DFT results

crystal  space group  case  theory  remark  result
adsorbed NH2 on the rhodium (211) surface already bearing 1.7 methylcyclopentadienyl groups per square nanometer  -  cell cross-section 1.78 nm^2  rev-vdW-DF2  the layer has a lower arrangement that the search missed  Bader charge on the adsorbate (net) -0.28 e; adsorbate-induced work function change -0.17 eV; largest harmonic frequency of the adsorbed species 3442 cm^-1
wurtzite Ga0.67Sc0.33N(0001) film sandwiched between Ti-terminated TiC(111) electrodes under short-circuit conditions  -  film 8 cation layers thick, zigzag-chain ordering of the rarer cation, NaCl-type TiC coherently strained to the film, monodomain, layers numbered from the interface at the tail of P  r²SCAN+rVV10  not checked against measurements; the electrode is strained by up to 6.3%; an interface reacted  out-of-plane polar displacement of cations relative to anions in cation layer 1 1.15 Å; out-of-plane polar displacement of cations relative to anions in cation layer 2 0.58 Å; out-of-plane polar displacement of cations relative to anions in cation layer 3 0.56 Å; out-of-plane polar displacement of cations relative to anions in cation layer 4 0.57 Å; out-of-plane polar displacement of cations relative to anions in cation layer 5 0.60 Å; out-of-plane polar displacement of cations relative to anions in cation layer 6 0.59 Å
dissociation of adsorbed Ir(CO) into adsorbed Ir and adsorbed CO on Al/Ir-terminated IrAl(110) precovered with 6.8 Al(CH3)/nm²  -  cell cross-section 1.02 nm^2  optB88-vdW//rev-vdW-DF2  the same calculation in rev-vdW-DF2 missed its lab check on clean surfaces' barriers; the layer rearranges into a higher form than its reference, and a lower one may exist; the barrier may be too high, as the path starts above the reactants' lowest state  reverse activation barrier from the separately adsorbed products 1.04 eV
amorphous ternary oxide containing indium and gallium in a mole ratio of 1 to 2  -  O atom (bonded to 2 In and 1 Ga at 1.93 to 2.16 Å), non-defective cell, melt-quench realization 6  HSE06 on r²SCAN geometries  such values missed their lab check; a learned potential made the glass  C_Q (e²qQ/h) of ¹⁷O 3.76 MHz
N_O near the a-HfO2/a-InGaZn4O7 interface  -  d = 1.7 Å from interface 2 into a-HfO2, local coordination 3 × Hf  DFT-HSE06  one site in one model  total spin magnetic moment (q = +1) 0.00 μ_B; shortest bond distance from the N atom, to a neighbouring O, charge state +1 1.472 Å; IAO-based partial atomic charge on N at total charge +1 -0.62 e
otherwise uncovered (110) surface of GaAs  -  reaction AsH3(g) + CH3* → AsH2* + CH4(g) (exchange with a surface group; the molecule's H atom bonds to the surface group's C atom, and the rest of the molecule stays on the surface) at a surface Ga atom, adjacent As-H group, surface supercell of 1.35 nm²  rev-vdW-DF2//r²SCAN+rVV10  not checked against measurements  activation barrier relative to the adsorbed state 1.00 eV; saddle-point energy relative to the separated reactants 0.47 eV; reverse reaction barrier relative to the adsorbed product state 1.54 eV
BN  #194  (10-10) cleavage, layered hexagonal structure, cut between atomic planes 1.44 Å apart, with B and N outermost on both sides, reconstructed in a cell of 2.50 × 13.05 Å  optB88-vdW on rescaled r²SCAN+rVV10 geometries  not checked against measurements; the clean faces are a reconstruction, which may need heat to form; may depend on the slab's thickness; the slab may have begun to change phase, so it may depend on the thickness  relaxed work of separation (both faces together, for the lowest structure found in r2SCAN+rVV10) 3.58 J/m²
TaC  #225  isolated 0.67 nm thick (100) slab, 3-layer slab  DFT-r2SCAN  -  separation of atomic planes 1 and 2 from the top after relaxation 2.202 Å; separation of atomic planes 2 and 3 from the top after relaxation 2.202 Å
AlPt  #198  isolated 0.73 nm thick (100) slab, 6 atomic planes, top and bottom Al/Pt-terminated and truncated 0.92 Å above the next Al/Pt plane, ordered O adatoms on the top face at a coverage of 4.2 nm⁻², 300 K, in-plane transport along the better-conducting <100> axis  PBEsol + non-self-consistent spin-orbit coupling on rescaled r²SCAN geometries  not checked against measurements  ballistic conductance per unit width G/W 3.04 G₀/nm; ballistic Landauer conductance per cross-sectional area G/A 0.323 ×10¹⁵ S/m²; ballistic G/A as a fraction of the bulk value 1.63; conductivity relative to bulk at the same constant relaxation time 1.06; ballistic conductance ratio G/G_clean (same crystallographic direction) 0.722
gas-phase protolysis Pt(CH3)(cod)Cl + HCl → Pt(cod)Cl2 + CH4  -  cod: 1,5-cyclooctadiene  r²SCAN-D4//ωB97X-D3(BJ)  the same calculation in ωB97M-V missed its lab check on transition metals' reaction enthalpies  ΔH of reaction at 298 K -93.7 kJ mol⁻¹
bare InAs(110)  -  band of the In-N stretch of N bonded to two C and In (mixed with the skeletal bend at N bonded to two C and In; one mode per cell) at the reacting site after the step SiMe3(NMe2) → SiMe3* + NMe2*, 1.6 nm² cell  rev-vdW-DF2  not checked against measurements; the product may have lower forms  IR intensity per cell with the field normal to the surface 1.4 km/mol
hydroxylated m-ZrO2(-111) slab with 4.5 bridge-bonded OH per nm² of surface  -  N atom (in C3H9NOZr; bonded to 2 C and Zr) of the adsorbed product of the step (O)2Zr(NEtMe)2* + H2O → (O)2Zr(NEtMe)(OH)* + HNEtMe (earlier: Zr(NEtMe)4 binds at O-H and loses NEtMe as HNEtMe, then the grafted group loses NEtMe as HNEtMe to another O-H), coverage 0.75 × 10¹⁴ cm⁻²  PBEsol ΔSCF on r²SCAN+rVV10 geometries  not checked against measurements; the product may have lower forms  N 1s BE shift (ref. N bonded to 2 C and Zr in TEMAZ gas) -0.42 eV
TiSi2  Cmcm  N migration by the interstitial mechanism, at the highest saddle for diffusion within the (010) plane, N next to 3 Si and 1 Ti  DFT-r2SCAN  -  net Bader charge of nitrogen -2.23 e; N Bader volume 11.4 Å³
InP  #216  P-site In in the core of the 30° P-core Shockley partial, Burgers vector 1/6⟨112⟩, line along ⟨110⟩, glide plane (111), core structure: glide set, with its core atoms paired along the line, one defect per 16.7 Å of line  HSE06 on r²SCAN geometries  not checked against measurements  most stable charge state at the dislocation core with the Fermi level at mid-gap 0.00 e; ground-state charge of the defect in bulk material away from the dislocation, EF at the middle of the band gap 1 e; core-site defect level (0/-1) above bulk Ev 1.04 eV; bulk defect level (+2/+1) above Ev 0.18 eV; bulk defect level (+1/0) above Ev 0.73 eV; bulk defect level (0/-1) above Ev 0.97 eV
RhSi  #62  Br in an interstitial position (Br_i), kick-out configuration with Br on the Si site, in equilibrium with 1 bar HBr and 1 bar H2, provided no compound precipitates  RPBE on rescaled r²SCAN geometries  not checked against measurements; the lowest interstitial has a host atom off its site, which may take a high barrier to reach; the small cell strains the interstitial, raising its energy  log10 of the equilibrium concentration of dissolved Br in atoms per host atom at 100 °C -89.5; log10 of the equilibrium concentration of dissolved Br in atoms per host atom at 400 °C -51.8; log10 of the equilibrium concentration of dissolved Br in atoms per host atom at 800 °C -34.2
4H-SiC  #186  Al incorporated on the Si sublattice paired with B incorporated on the Si sublattice (Al_Si–B_Si), 4H crystal, complex on hexagonal (h) and cubic (k) silicon sites, Q = -1, electron spin 1/2, roughly Cs geometry  DFT-HSE06  -  integrated spin density summed over all Al sites 0.01 electrons; integrated spin density summed over all B sites 0.01 electrons; integrated spin density summed over all C sites 0.94 electrons; integrated spin density summed over all Si sites 0.05 electrons
the gas-phase ligand exchange SiH2Br2 + AlH3 → SiH3Br + AlH2Br  -  -  ωB97M-V//ωB97X-D3(BJ)  -  Eckart tunnelling factor κ at 100 °C for the highest TS 1; Eckart tunnelling factor κ at 200 °C for the highest TS 1; Eckart tunnelling factor κ at 300 °C for the highest TS 1; Eckart tunnelling factor κ at 400 °C for the highest TS 1
Si-I  -  substitutional S (S_Si), charge +1, spin 1/2, about Td symmetry, nucleus: Si with 3 Si at 2.34 Å and 1 S at 2.44 Å, with the most spin, mean of 4 alike  PBEsol on HSE06 geometries  the isotropic part lacks core polarization  Fermi-contact hyperfine coupling a for silicon-29 -19.2 MHz; ²⁹Si anisotropic hyperfine parameter b (with A∥ = a + 2b) -10.1 MHz
interstitial O2 molecule in 2:1:2 amorphous In-Ga-Zn oxide (ratio In:Ga:Zn)  -  next to a void, where at charge 0 it settles as triplet-state O2, both O atoms lacking metal bonds, Fermi level at the bottom of the conduction band, O2 gas as the reference state  HISS  a learned potential made the glass; not checked against measurements, and a related check on crystals missed; without dispersion; one site in one model; includes a lasting rearrangement of the glass  energy required to form the defect in charge state 0 1.23 eV
amorphous HfO2 with 6.7 OH groups/nm²  -  surface O atom (bonded to Hf, and to Si of the adsorbate; 0.2 Å above the adsorbate-free surface's top heavy atom) beside reacted SiBr4 (split into Br3Si (on O) and Br (on Hf)), coverage 0.84 × 10¹⁴ cm⁻²  HSE06 ΔSCF on r²SCAN+rVV10 geometries  its lab check passed, but had no case like this; one small patch, and a learned potential made the glass; other products may be lower  EB(O 1s) (adsorbate-free surface E_vac = 0, calibrated to one experimental line) 535.21 eV; XPS chemical shift of O 1s from the substrate component 0.86 eV
Pca2₁ Hf0.5Zr0.5O2 with 3.12% Sc on cation sites and 1.56% F on anion sites  -  zero pressure, single Zr16Hf15ScO63F SQS realization, lowest switching path found with all atoms free to move independently, 32 f.u.  DFT-PBEsol  not checked against measurements  polarisation switching barrier 54.6 meV per formula unit
amorphous form of In2O3  -  O atom (bonded to 3 In; 3.56 Å from the defect) at interstitial H (charge -1; as H on metal; nearest metals In at 1.9 Å, In at 2.7 Å, In at 2.9 Å, In at 3.1 Å and In at 3.2 Å)  DFT-r2SCAN  not checked against measurements; a learned potential made the glass; usually not the lowest form at this charge; without the cell's charged background, about 0.2 eV higher per unit of positive charge; with the core hole its sign may differ  initial-state O 1s binding energy relative to the average for oxygen in the defect-free film -0.24 eV; initial-state O 1s core-level shift (CLS) from the same atom's binding energy in the pristine structure 0.04 eV
RuO2 on the Al/Ru-terminated (110) surface of RuAl  -  -  RPBE//rev-vdW-DF2  the same calculation in rev-vdW-DF2 missed its lab check  adsorbate binding energy (negative = attractive) -3.72 eV; formation energy referenced to solid Ru and gas-phase H2O and H2 1.55 eV
amorphous InGaZnO4 with 6.9 OH/nm²  -  band of the O-H stretch of hydrogen-bonded OH bonded to In and Zn (one mode per cell) at the reacting site before the step O-H* + AlMe3 → O-AlMe2* + CH4, supercell cross-section 1.2 nm²  rev-vdW-DF2  one small patch, and a learned potential made the glass  average length of the bonds undergoing the stretching vibration 0.983 Å
wurtzite Ga0.67Sc0.33N(0001) capacitor with short-circuited Rh(111) electrodes  -  8 cation layers thick, ordered alloy with zigzag minority-cation chains, fcc Rh strained to match the film, abrupt interfaces, single domain, layers numbered from the interface the polarization points away from  r²SCAN+rVV10  not checked against measurements  layer-resolved density of states at EF for cation layer 7 0.020 per eV per cation; layer-resolved density of states at EF for cation layer 8 0.057 per eV per cation
solid La2O3  P-3m1  etch reaction 1/2 La2O3(s) + 3 HCl(g) + 2 CO(g) → LaCl3(CO)2(g) + 1.5 H2O(g)  ωB97M-V//r²SCAN+rVV10  only r2SCAN+rVV10 has a lab check's verdict; the last uptake includes an O atom's return to its site  overall reaction energy, normalized per atom removed -0.23 eV
water attack on cluster-modeled SiO2 (Si(OH)2F-OSi(OH)3) with Si-O bond rupture in aqueous solution  -  in neat water with 6 additional explicit waters, associative route  PBE0-D3(BJ)/SMD//B3LYP-D4  this method missed its lab check; in ωB97M-V/SMD it lies below a neighboring minimum, so is no barrier from that side  G(TS2) − G(separated reactants) for H transfer at 25 °C 26.7 kJ mol⁻¹; G_rel of the 4th TS (Si–O bond-breaking step, 25 °C, separated reactants as reference) 36.5 kJ mol⁻¹
hexagonal GaN  -  Li incorporated on the Ga sublattice paired with Mn incorporated on the Ga sublattice (Li_Ga–Mn_Ga), minimum-energy configuration at every charge state  DFT-r2SCAN  not checked against measurements  lowest principal value of the elastic dipole tensor for q = -1, EF = E_VBM (positive = expansive) -1.6 eV; elastic dipole tensor, middle principal component, q = -1, EF at VBM, positive if the defect expands the lattice -0.8 eV; most positive principal value of the elastic dipole tensor for charge state -1, Fermi level pinned at the VBM (positive for an expansive defect) 3.3 eV
amorphous indium gallium zinc oxide with an atomic ratio of In:Ga:Zn = 4:1:1  -  O atom (bonded to 3 In and 1 Zn at 2.08 to 2.34 Å), non-defective cell, melt-quench realization 5  DFT-r2SCAN  such values missed their lab check; a learned potential made the glass  C_Q (e²qQ/h) of ¹⁷O -2.79 MHz; quadrupole asymmetry parameter η 0.84
PdSi  Pnma  free-standing 0.47 nm diameter [010] nanowire, 4 atoms per repeat, as Pd2Si2  RPBE on rescaled r²SCAN geometries  not checked against measurements  energy per atom relative to the bulk crystal at 0 K 1.083 eV atom⁻¹; surface excess energy based on nominal area at 0 K 1.34 J m-2
chromium at the (11-22)[1-100] symmetric tilt grain boundary in hcp ruthenium  -  0.95 nm² per solute atom  DFT-r2SCAN  only its sign was checked against measurements; the host has moments that may be an artifact  Rice-Wang ΔW_sep per solute, most favorable free-surface site on either side of the fracture (< 0 embrittling) -0.40 eV; change in ideal work of separation per area, solute in its most stable free-surface site on either side -0.07 J m-2
ordinary Si–Si bond with 2 extra Cl atoms near the SiO2/Si(001) interface, with the SiO2 nitrided  -  1.2 Å from interface 1 on the Si side  HISS  one site in one model; the passivant doesn't stay bonded at the defect; not checked against measurements  binding energy relative to 2 free Cl atoms (positive if bound), Fermi level at the CBM of Si 3.28 eV